Task: estimate the HSE result for Co on Ga's site in InGaZnO4 in P2/m (Ga and Zn ordered in rows, charge +1, spin 3/2, about Cs symmetry, nucleus: Zn with 4 O at 1.97 to 2.01 Å, 3.36 Å from the atom with the most spin, mean of 2 alike) (remark: the ground state is unsure; the isotropic part lacks core polarization).
Answer: principal ⁶⁷Zn hyperfine value (smallest in size) 0.67 MHz, principal ⁶⁷Zn hyperfine value (middle in size) 0.91 MHz and principal ⁶⁷Zn hyperfine value (largest in size) 1.92 MHz

Task: estimate the HSE result for Ag_Zn in wurtzite zinc oxide in P6₃mc (charge 0, spin 1/2, about C3v symmetry, nucleus: Zn with 4 O at 1.95 to 1.98 Å, 3.23 Å from the atom with the most spin, mean of 3 alike) (remark: the isotropic part lacks core polarization).
Answer: principal ⁶⁷Zn hyperfine value (smallest in size) -1.91 MHz, principal ⁶⁷Zn hyperfine value (middle in size) -3.44 MHz and principal ⁶⁷Zn hyperfine value (largest in size) -3.72 MHz